Simulation summary

The bound S–vacancy pair, with the vacancy on the Ti site, in Si2Ti in Fddd (4 Ti and 6 Si around S, with one Si hop giving V_Si + Si_Ti) was studied in r2SCAN, where its shortest S-Ti distance equals 2.41 Å, its shortest S-Si distance equals 2.51 Å and its distance of S from the nearest ideal Si site (a vacated one) equals 0.14 Å.